Computed values

DFT-HSE06 run on BaFeRhP2 (I-4m2) finished: elastic constant C33 = 132.8 GPa, elastic constant C44 = 44.70 GPa, Poisson's ratio (Hill average) = 0.240, longitudinal speed of sound in a polycrystal = 5.343 km/s, transverse speed of sound in a polycrystal = 3.126 km/s, elastic Debye temperature = 389.6 K
OFR2 run on rhombohedral MgScAu4Zn2 (R-3m, rhombohedral), Au(Zn)⁰ center, supercell size: 32 atoms, reference: pure elements (remark: doubtful: it includes the strain energy of another functional's geometry) finished: formation energy = -0.19 eV
DFT-r2SCAN run on monoclinic BaLaCuS3 (P21/m, monoclinic) finished: lattice constant a = 8.850 Å, lattice constant b = 4.120 Å, lattice constant c = 8.897 Å, density = 4.568 g/cm³, mean distance to the nearest neighbour = 2.656 Å, β of the conventional cell = 102.3 °
vdW-DF2 run on monoclinic V2Se3 (Cm, monoclinic), Ti(V) center (site 2 of 3), substitution level 1/12 (remark: doubtful: the moment doesn't fit the electron count, so bands are partly filled on this k-mesh) finished: net spin moment of the cell = 22.6 μB, largest spin moment on one atom = 2.207 μB